Simulation summary

At the DD-RSH-CAM level, Si in an interstitial position in stibnite (Sb2S3) shows a distance between Si and its nearest neighbor S in the +4 charge state of 2.08 angstrom, a distance between Si and its nearest neighbor S in the +2 charge state of 2.10 angstrom and a distance between Si and its nearest neighbor S in the 0 charge state of 2.11 angstrom.